Computed values

HSE06 hybrid DFT run on t-HfO2, Cr interstitial defect (Cr_i) (remark: this charge state isn't settled) finished: r_min(Cr–O), charge state q = +6 = 1.73 Å, r_min(Cr–O), charge state q = +5 = 1.77 Å, r_min(Cr–O), charge state q = +3 = 1.92 Å, r_min(Cr–O), charge state q = +1 = 2.04 Å, r_min(Cr–O), charge state q = 0 = 2.03 Å
r2SCAN on HSE06 geometries run on Si, Pt–F complex (Pt_Si–F_i), charge 0, spin 1/2, about Cs symmetry, nucleus: F with 2 Si at 1.72 to 1.85 Å, part of the defect, 3.04 Å from the atom with the most spin (remark: sensitive to the k-mesh; rough, as it's sensitive to the k-mesh; in a test radical the isotropic part was over 25% off the all-electron value) finished: isotropic ¹⁹F hyperfine coupling constant = -25.5 MHz, ¹⁹F dipolar hyperfine coupling T (A∥ = A_iso + 2T) = 0.50 MHz
HSE06 on r2SCAN geometries run on InGaZnO4 in a low-density amorphous state at 4.75 g/cm³, In atom (neighbours O at 2.04, 2.11, 2.15, 2.20, 2.27 and 2.56 Å; nearest metal Ga at 2.98 Å; 4.57 Å from the defect) at an O vacancy (charge +1; the missing O was bonded to 3 In; nearest metals In at 2.0 Å, In at 2.2 Å, In at 2.3 Å, Ga at 3.3 Å and Ga at 3.7 Å) (remark: not checked against measurements; a learned potential made the glass; this method's Ga and In couplings were 30 to 70% too small in two measured radicals; the isotropic part lacks core polarization; this form is never the stable one in HSE06) finished: isotropic hyperfine constant A_iso of ¹¹⁵In = 97.0 MHz, ¹¹⁵In A-tensor principal value (smallest by absolute value) = 96.0 MHz, ¹¹⁵In HFCC (intermediate-magnitude principal component) = 96.0 MHz, ¹¹⁵In HFCC (largest-magnitude principal component) = 100 MHz
rev-vdW-DF2//r2SCAN+rVV10 run on α-cristobalite SiO2(101) with 2.4 OSiMe3 and 2.4 OH per nm², etch step (*O)Si(CH3)3 + H2O(g) → *OH + Si(CH3)3(OH)(g) (H2O breaking the last Si-O back bond), 1.63 nm² cell (remark: not checked against measurements) finished: ΔE_ads before reaction (negative if bound) = -0.77 eV, reaction energy from the separated reactants to the separated products = 0.00 eV, energy of the adsorbed products relative to the separated reactants, before desorption = -0.82 eV, energy change on desorption of the gaseous product = 0.83 eV
transition-state theory on optB88-vdW//r2SCAN+rVV10 run on bare (0001) face of ruthenium, bis(ethylcyclopentadienyl)ruthenium adsorbed on a full inhibitor layer of (dimethylamino)trimethylsilane (bound by SiMe3(NMe2) → SiC5H14N* + ½ H2; 1.9 per nm²), 1.57 nm² periodic slab, gas held at 10 Pa (remark: not checked against measurements; with estimated vibrations) finished: log10 θeq of the intact molecule at 250 °C, neglecting reactions = -7.3
scalar-relativistic ωB97M-V run on an isolated pair of neutral He and Zr atoms, lowest electronic state found, head-on collision, by centre-of-mass energy (remark: not checked against measurements) finished: distance of closest approach at 1 eV = 1.705 Å, distance of closest approach at 3 eV = 1.447 Å, distance of closest approach at 10 eV = 1.175 Å, distance of closest approach at 30 eV = 0.912 Å, distance of closest approach at 100 eV = 0.641 Å, distance of closest approach at 300 eV = 0.4411 Å
DFT (PBEsol) run on phosphorus at the [1-10] tilt Σ3 (112) symmetric coincidence-site-lattice grain boundary in BCC Mo, one impurity atom per 0.73 nm² (remark: the same calculation in r2SCAN missed its lab check) finished: impurity segregation energy from substitutional solution in bulk molybdenum, energetically most favourable site (negative if bound) = -0.39 eV
HSE06 hybrid DFT run on alpha-Al2O3 [R-3c], Cr on Al's site, charge 0, spin 3/2, about C3 symmetry, nucleus: Al with 6 O at 1.85 to 1.97 Å, 3.49 Å from the atom with the most spin, mean of 3 alike finished: ²⁷Al CQ = 1.97 MHz, asymmetry parameter η = 0.21, ∫(ρ↑ − ρ↓) dV over the atom's Voronoi cell = 0.002 electrons, site-projected net spin of s character (PAW sphere) = 0.001 electrons, net p-electron spin within the atom's projector augmented-wave sphere = 0.001 electrons